Simulation summary

Formula	Symmetry	Case	Functional	Remark	Isotropic ¹¹⁹Sn hyperfine coupling constant A_iso [MHz]	Anisotropic ¹¹⁹Sn hyperfine coupling constant b (A∥ = a + 2b) [MHz]
rutile SnO2	P42/mnm	Rh replacing Sn (Rh(Sn)), charge +1, spin 1, about D2h symmetry, nucleus: Sn with 6 O at 2.05 to 2.13 Å, 3.73 Å from the atom with the most spin, mean of 4 alike	HSE	the isotropic part lacks core polarization	13.7	0.41